Calculated properties

## NaMgP [P63/mmc]
r²SCAN results
formation energy from the elements: -0.63 eV/atom

## Cs2ThI4Cl2 [I4/mmm]
r²SCAN+rVV10 results
formation energy from the elements: -1.93 eV/atom

## Ca2 Eu1 O6 Sb1 [R3, #146]
r²SCAN results
formation energy from the elements: -2.73 eV/atom

## ordered Rb$_{0.75}$Na$_{0.25}$Au [I$\bar{4}$m2, #119]
r²SCAN results
formation energy from the elements: -0.23 eV/atom

## La1 Lu2 Zn9 [R$\bar{3}$m, #166]
r²SCAN results
formation energy from the elements: -0.36 eV/atom

## Cu1 Li5 O3 [Immm, #71]
r²SCANh results
formation energy from the elements: -1.69 eV/atom

## CuGa$_2$O$_4$ (copper(II) gallate) [I4$_1$/amd, #141]
r²SCAN+rVV10 results
formation energy from the elements: -1.70 eV/atom
experimental value: CuGa2O4 (Fd-3m): formation enthalpy -1228 kJ/mol (298 K)

## B6 Mo1 V2 [P6/mmm, #191]
GGA-PBE results
formation energy from the elements: -0.59 eV/atom

## Cl2 Mn2 O1 [I4/mmm, #139]
r²SCAN+U+rVV10 results
formation energy from the elements: -1.64 eV/atom

## Ca1 Mn1 Sb2 [P4/nmm, #129]
r²SCAN results
formation energy from the elements: -0.70 eV/atom

## Li$_4$ZrO$_4$ (lithium orthozirconate) [Cmcm, #63]
r²SCAN results
formation energy from the elements: -2.59 eV/atom
experimental value: Li4ZrO4 (phase not stated): formation enthalpy -567 kcal/mol (single crystal, 298 K)

## K5Mo3Re8O31 [Amm2]
r²SCAN results
formation energy from the elements: -1.92 eV/atom

## H4 Mg1 Y3 [P4/mmm, #123]
GGA-PBE results
formation energy from the elements: -0.54 eV/atom

## Ce2 Ge5 Pt3 [Ibam, #72]
r²SCAN results
formation energy from the elements: -0.89 eV/atom

## PN2H [P1]
r²SCAN results
formation energy from the elements: -0.40 eV/atom

## V$_4$O$_7$ (tetravanadium heptoxide) [R3m, #160]
GGA-PBE results
formation energy from the elements: -2.27 eV/atom
experimental value: V4O7 (P-1): formation enthalpy -2663.6 kJ/mol, or -2.5097 eV/atom (298 K)

## Ba2 Fe1 O6 Ti1 [R$\bar{3}$m, #166]
r²SCAN+U results
formation energy from the elements: -2.82 eV/atom

## Zr2Tl3Ge2Te2 [I4/mmm]
r²SCAN results
formation energy from the elements: -0.58 eV/atom

## Au5 Ca4 Cd3 [Pm, #6]
r²SCAN results
formation energy from the elements: -0.70 eV/atom

## Li$_2$HfO$_3$ (lithium metahafnate) [C2/c, #15]
HSE results
formation energy from the elements: -2.87 eV/atom
experimental value: formation enthalpy -1774 kJ/mol (monoclinic, 298 K)

## Ag1 Cl3 V1 [R$\bar{3}$, #148]
r²SCAN+U results
formation energy from the elements: -1.20 eV/atom

## CrF$_3$ (chromic fluoride) [R$\bar{3}$c, #167]
r²SCAN+U+rVV10 results
formation energy from the elements: -3.04 eV/atom
experimental value: formation enthalpy -1159 kJ/mol (hexagonal, 298 K)

## As1 Ba1 F1 Ru1 [P4/nmm, #129]
r²SCAN results
formation energy from the elements: -2.09 eV/atom

## Cr2 K1 Mn2 O8 [Cm, #8]
r²SCAN results
formation energy from the elements: -2.21 eV/atom